formula & case & theory & remark & result \\
\hline
clean Al(111) surface & surface Al atom (bonded to 9 Al, and to O of the adsorbate; level with the adsorbate-free surface's top heavy atom; one of 2 alike) beside reacted H2O2 (split into H2O (on Al) and O (on Al)), 0.91 nm⁻² coverage & r2SCAN ΔSCF on r2SCAN+rVV10 geometries & its lab check passed, but had no case like this; other products may be lower & Al 2p3/2 binding energy (referenced to the Fermi level, calibrated to one measured line) 73.11 eV; E$_B$(Al 2p3/2) − E$_B$(substrate Al 2p3/2) 0.46 eV; ΔBE_initial(Al 2p3/2) vs. substrate peak 0.36 eV; final-state (screening) contribution to the Al 2p3/2 binding energy shift from the substrate line 0.10 eV \\
amorphous Al2O3 with 7.2 OH per nm² & surface Al atom (bonded to 5 O, and to N of the adsorbate; 1.9 Å below the adsorbate-free surface's top heavy atom) beside intact adsorbed (3-aminopropyl)triethoxysilane, coverage 0.45 per nm² & HSE06 ΔSCF on r2SCAN+rVV10 geometries & its lab check passed, but had no case like this; one small patch, and a learned potential made the glass; the surface is metastable, as it has a lower form; its calibration, in a metal, may not carry over & Al 2p3/2 BE (vs. E$_{vac}$ of the adsorbate-free surface, one-point calibration to experiment) 79.55 eV \\